We ran transition-state theory on r2SCAN+rVV10 on the reaction C2F3O2* → C2F3O* + O* at a full inhibitor layer of CF3COOH (bound by CF3COOH → C2O2F3* + ½ H2; 5.6 per nm²) on clean TiN(100) (slab cell with a surface area of 1.78 nm²) (remark: this method missed its lab check on layers' densities and losses; faster ways of decomposing weren't searched; the loss may only thin the layer; the product can fall back, so it assumes a further step that takes 1 s; the products may lie far above their lowest places; with estimated vibrations) and found that its log10 of the net rate per site in s⁻¹, ignoring competing reactions (150 °C) is -28.1, its log10 of the net rate per site in s⁻¹, ignoring competing reactions (250 °C) is -22.8, its log10 of the net rate per site in s⁻¹, ignoring competing reactions (350 °C) is -19.2 and its log10 of the net rate per site in s⁻¹, ignoring competing reactions (450 °C) is -16.5. We ran transition-state theory on optB88-vdW//r2SCAN+rVV10 on the reaction Co(CO)3(NO) → Co(CO)2(NO)* + CO* at a full inhibitor layer of butanethiol (bound by BuSH → C4H9S* + ½ H2; 6.1 per nm²) on bare Cu(111) (1.48 nm² cell, gas at 10 Pa) (remark: not checked against measurements; from a constrained structure, not a true saddle; the final products' energy is unknown; the inhibitors move aside, over an unknown barrier; with estimated vibrations) and found that its log10 of the net rate per site in s⁻¹, ignoring competing reactions (150 °C) is -42.6, its log10 of the net rate per site in s⁻¹, ignoring competing reactions (250 °C) is -34.5 and its log10 of the net rate per site in s⁻¹, ignoring competing reactions (350 °C) is -29.0. When the reaction Mo(PhEt)2 → Mo(PhEt)* + PhEt (Mo(PhEt)2 = bis(ethylbenzene)molybdenum) on α-cristobalite SiO2(101) with 4.9 single silanols per nm² (1.63 nm² cell, gas at 10 Pa) is calculated with transition-state theory on ωB97M-V//r2SCAN+rVV10 (remark: r2SCAN+rVV10 missed its lab check on sticking probabilities; a lower path may exist; the adsorbed product is no minimum; the products lie above the transition state), the log10 of the net rate per site in s⁻¹, ignoring competing reactions (150 °C) is -23.7, the log10 of the net rate per site in s⁻¹, ignoring competing reactions (250 °C) is -18.4, the log10 of the net rate per site in s⁻¹, ignoring competing reactions (350 °C) is -15.0 and the log10 of the net rate per site in s⁻¹, ignoring competing reactions (450 °C) is -12.8. When the reaction [C2H4S2]H* + HfCl4 → [C2H4S2]HfCl3* + HCl at a full inhibitor layer of 1,2-ethanedithiol (bound by ethanedithiol + OH* → C2H5S2* + H2O; 3.3 per nm²), less one molecule per cell, on amorphous HfO2 surface bearing 6.7 OH groups per nm² (1.19 nm² supercell, gas pressure 10 Pa) is calculated with transition-state theory on r2SCAN+rVV10 (remark: not checked against measurements; one patch of a glass that a learned potential made; with estimated vibrations), the log10 of the net rate per site in s⁻¹, ignoring competing reactions (150 °C) is -1.0, the log10 of the net rate per site in s⁻¹, ignoring competing reactions (250 °C) is 0.8 and the log10 of the net rate per site in s⁻¹, ignoring competing reactions (350 °C) is 0.7. When the reaction AlMe2(OiPr) → AlC4H10O* + CH3* (AlMe2(OiPr) = isopropoxodimethylaluminium) at a full inhibitor layer of butanethiol (bound by BuSH → C4H9S* + ½ H2; 6.1 per nm²), less one molecule per cell, on bare W(110) (1.48 nm² cell, gas at 10 Pa) is calculated with transition-state theory on r2SCAN+rVV10 (remark: not checked against measurements; from a constrained structure, not a true saddle; the inhibitors move aside, over an unknown barrier; the product can fall back, so it assumes a further step that takes 1 s; the reference layer relaxed to a lower form; the top may be a constrained point on the way into the layer; with estimated vibrations), the log10 of the net rate per site in s⁻¹, ignoring competing reactions (150 °C) is -9.1, the log10 of the net rate per site in s⁻¹, ignoring competing reactions (250 °C) is -8.6 and the log10 of the net rate per site in s⁻¹, ignoring competing reactions (350 °C) is -9.7. When the reaction [C7H18NSi]* + Ru(EtCp)2 → EtCp* + [C7H18NSi]Ru(EtCp)* (Ru(EtCp)2 = bis(ethylcyclopentadienyl)ruthenium) at a full inhibitor layer of (diethylamino)trimethylsilane (bound by SiMe3(NEt2) → SiC7H18N* + ½ H2; 1.9 per nm²) on bare Ru(0001) (1.57 nm² cell, gas at 10 Pa) is calculated with transition-state theory on r2SCAN+rVV10 (remark: not checked against measurements; from a constrained structure, not a true saddle; the final products' energy is unknown; with estimated vibrations), the log10 of the net rate per site in s⁻¹, ignoring competing reactions (150 °C) is -50.9, the log10 of the net rate per site in s⁻¹, ignoring competing reactions (250 °C) is -41.5 and the log10 of the net rate per site in s⁻¹, ignoring competing reactions (350 °C) is -35.0.